Calculated properties

TiCl2 [R3m]; HSE06+D3; theoretical band-gap energy 1.32 eV
tetragonal Ba2GaO3Cl [P4/nmm]; BEEF-vdW; theoretical band-gap energy 1.50 eV